Calculated properties

Q: What does RPBE give for Br at the Σ5 symmetric tilt grain boundary with [001] tilt axis and (210) GB plane in bcc Mo (one solute atom per 0.89 nm²) (remark: only its sign in r2SCAN was checked against measurements)?
A: The Rice-Wang strengthening energy per solute atom (positive = strengthening, negative = embrittling), solute in its most stable site on either fracture surface is -4.63 eV.